DFT results

Task: estimate the rev-vdW-DF2 result for B absorbed interstitially just beneath the CoSi(100) surface with Co/Si termination (B areal density 1.3 nm⁻², energetically preferred site between 2.15 and 4.3 Å deep) (remark: metastable, as a structure with a displaced host atom lies lower).
Answer: vibrational frequency of B in the fixed host (lowest of three modes) 596 cm⁻¹, vibrational frequency of B in the fixed host (middle of three modes) 656 cm⁻¹ and vibrational frequency of B in the fixed host (highest of three modes) 704 cm⁻¹